DFT results

Ca4NiO6 (R-3c) was studied in r²SCAN+U shifted to the HSE06 gap, where its optical absorption edge at 1 μm⁻¹ (direct transitions only) equals 3.05 eV, its calculated absorption edge offset above Eg equals 0.03 eV, its optical absorption edge at 10 μm⁻¹ (direct transitions only) equals 3.10 eV, its absorption coefficient at 589 nm from direct transitions equals 0.00 per μm and its η_max of an ideal 0.5 μm thick solar cell (direct transitions only) equals 4.1 %. Fr3CeF7 (Cm) was studied in r²SCAN+U, where its Ce–F nearest-neighbor distance equals 2.22 Å and its Fr–F nearest-neighbor distance equals 2.98 Å. Within r2SCAN meta-GGA, SrMg2InSi (I4mm) is found to have a formation energy from the elements of -0.4 eV per atom. Within r2SCAN meta-GGA, Na4Np3ZrS8 (R-3m) is found to have a Bader partial charge averaged over Na sites of 0.87 e, a Bader partial charge averaged over Np sites of 1.83 e, a Bader partial charge averaged over Zr sites of 2.01 e and a Bader partial charge averaged over S sites of -1.37 e.